Within r²SCAN+rVV10, a 5-layer stack of WS2 in AbA CaC AcA CaC AcA stacking (sites labeled bottom to top, uppercase for anions and lowercase for cations) (remark: not checked against measurements) is found to have a conduction band edge at a fraction 0.53 of the path from Γ to K with respect to the vacuum level above the slab of -4.096 eV, a layer-resolved CBM weight (layer 1, numbered bottom to top) of 4 %, a layer-resolved CBM weight (layer 2, numbered bottom to top) of 21 %, a layer-resolved CBM weight (layer 3, numbered bottom to top) of 35 %, a layer-resolved CBM weight (layer 4, numbered bottom to top) of 29 % and a layer-resolved CBM weight (layer 5, numbered bottom to top) of 10 %.
a 5-layer stack of MoS2 in AbA CaC AbA BcB CaC stacking (sites lettered from the bottom, anions in capitals) was studied in r²SCAN+rVV10 (remark: not checked against measurements), where its conduction band edge at K with respect to the vacuum level above the slab equals -4.555 eV, its layer-resolved CBM weight (layer 1, numbered bottom to top) equals 0.00 %, its layer-resolved CBM weight (layer 2, numbered bottom to top) equals 100 %, its layer-resolved CBM weight (layer 3, numbered bottom to top) equals 0.00 %, its layer-resolved CBM weight (layer 4, numbered bottom to top) equals 0.00 % and its layer-resolved CBM weight (layer 5, numbered bottom to top) equals 0.00 %.
a 5-layer stack of BN in Ab Bc Ca Ab Bc stacking (sites labeled bottom to top, uppercase for anions and lowercase for cations) was studied in r²SCAN+rVV10 (remark: not checked against measurements), where its vacuum-aligned CBM at M (top-side vacuum reference) equals -1.068 eV, its layer-resolved CBM weight (layer 1, numbered bottom to top) equals 2 %, its layer-resolved CBM weight (layer 2, numbered bottom to top) equals 8 %, its layer-resolved CBM weight (layer 3, numbered bottom to top) equals 24 %, its layer-resolved CBM weight (layer 4, numbered bottom to top) equals 39 % and its layer-resolved CBM weight (layer 5, numbered bottom to top) equals 27 %.
a 5-layer stack of WSe2 in AbA BcB CaC BcB CaC stacking (sites lettered from the bottom, anions in capitals) was studied in rev-vdW-DF2 with spin-orbit coupling (remark: not checked against measurements), where its conduction band edge at a fraction 0.56 of the path from Γ to K with respect to the vacuum level above the slab equals -4.158 eV, its layer-resolved CBM weight (layer 1, numbered bottom to top) equals 18 %, its layer-resolved CBM weight (layer 2, numbered bottom to top) equals 29 %, its layer-resolved CBM weight (layer 3, numbered bottom to top) equals 24 %, its layer-resolved CBM weight (layer 4, numbered bottom to top) equals 22 % and its layer-resolved CBM weight (layer 5, numbered bottom to top) equals 7 %.